Calculated properties

| Formula | Symmetry | Case | Method | Remark | Maximum local spin moment [Bohr magnetons] |
|---|---|---|---|---|---|
| Cl₆KLiMn | P312 | (112̄0) facet, film thickness 12.5 Å | r2SCAN+rVV10 | - | 2.999 |
| LiLa2FeO6 | R-3 | - | vdW-DF | not the ground state | 2.276 |
| BaGd2PdO5 | P4/mbm | (101) surface, 4.4 Å film | r²SCAN | - | 6.907 |
| Na2CdMnCl6 | R3 | - | LDA | - | 4.280 |
| Br₇Mn₂Rb₃ | I4/mmm | - | GGA-PBEsol | not the ground state | 4.470 |
| Cs2MoOF5 | - | (100) film, about 10 Å thick ({110} on the underlying cubic axes), with Br for the outermost F | vdW-DF-cx | - | 0.804 |
| ClCr₂ISe₂ | Pmm2 | - | TASK | - | 3.469 |
| ClHNiO | P6₃mc | (112̄0) facet, film thickness 8.3 Å | GGA-PBEsol | - | 1.536 |
| S₁₀Sn₂Ti₂V | C2/m | - | HSEsol | - | 1.073 |
| BaF₈Mo₂ | Immm | (010) facet, film thickness 4.2 Å | HSEsol | not the ground state | 1.947 |
| Ca₂LaNbO₆ | Pc | substitutional Mo on the Nb site (MoNb), 1 out of 4 | r²SCAN | doubtful | 0.577 |
| CoNi₂Rb₂S₄ | Fmmm | - | AM05 | - | 0.869 |